Simulation summary

a-InGaZnO4 (low density, 4.75 g/cc), Zn atom (bonded to 4 O; 3.94 Å from the defect) at an O vacancy holding one H (charge -1; as H on metal; the missing O was bonded to 2 In and 1 Ga; nearest metals Ga at 1.7 Å, In at 2.6 Å, Ga at 3.2 Å, Zn at 3.3 Å and In at 3.5 Å) / LAK on r2SCAN geometries (remark: such values missed their lab check; a learned potential made the glass; it may ionize in a larger cell; metals trap two of the electrons, and in HSE06 such forms are almost never as stable as charge +1) / C_Q (e²qQ/h) of ⁶⁷Zn: 29.5 MHz
In-Ga-Zn oxide (amorphous, 1:1:4 metal atomic ratio), Zn atom (bonded to 4 O; 3.51 Å from the defect) at an O vacancy holding two H (charge +2; as one H on metal and a hydroxyl; the missing O was bonded to 1 In and 3 Zn; nearest metals Zn at 1.9 Å, Zn at 2.0 Å, Zn at 2.4 Å, In at 2.6 Å and Ga at 3.1 Å) / r2SCAN meta-GGA (remark: such values missed their lab check; a learned potential made the glass) / C_Q (e²qQ/h) of ⁶⁷Zn: -39.5 MHz / η (EFG): 0.69
indium zinc oxide (amorphous, 1 In per 3 Zn), Zn atom (bonded to 4 O; 3.84 Å from the defect) at an O vacancy holding one H (charge -1; as H on metal; the missing O was bonded to 4 Zn; nearest metals Zn at 1.3 Å, Zn at 1.7 Å, Zn at 1.7 Å, Zn at 2.8 Å and In at 3.3 Å) / LAK on r2SCAN geometries (remark: such values missed their lab check; a learned potential made the glass; it may ionize in a larger cell; metals trap two of the electrons, and in HSE06 such forms are almost never as stable as charge +1; includes a lasting rearrangement of the glass) / C_Q (e²qQ/h) of ⁶⁷Zn: -24.0 MHz
In-Ga-Zn oxide (amorphous, 1:3:6 metal atomic ratio), Zn atom (bonded to 3 O at 1.84 to 1.92 Å), defect-free, quenched sample 3 / r2SCAN with semicore states (remark: such values missed their lab check; a learned potential made the glass) / C_Q (e²qQ/h) of ⁶⁷Zn: 58.8 MHz
In-Ga-Zn oxide (amorphous, 1:1:2 metal atomic ratio), Zn atom (bonded to 4 O; 3.91 Å from the defect) at interstitial H (charge -1; as a hydroxyl; nearest metals Zn at 2.4 Å, Zn at 2.4 Å, Zn at 2.5 Å, Ga at 2.8 Å and In at 3.0 Å) / HSE06 on r2SCAN geometries (remark: such values missed their lab check; a learned potential made the glass; it may ionize in a larger cell; metals trap two of the electrons, and in HSE06 such forms are almost never as stable as charge +1) / C_Q (e²qQ/h) of ⁶⁷Zn: 20.2 MHz
In-Ga-Zn oxide (amorphous, 5:1:6 metal atomic ratio), Zn atom (bonded to 4 O at 1.90 to 2.03 Å), defect-free, quenched sample 3 / r2SCAN with semicore states (remark: such values missed their lab check; a learned potential made the glass) / C_Q (e²qQ/h) of ⁶⁷Zn: -20.2 MHz